Calculations on Cu$_3$Ga [P6$_3$/mmc] with r²SCAN yield a magnetic moment of 0.0 μB/atom.